We ran r²SCAN on NbHf$_{3}$Se$_{8}$ (P-6m2, #187) and found that its D(E) averaged from about 0.4 eV below to about 0.4 eV above E$_{F}$ is 0.333 states/eV per atom.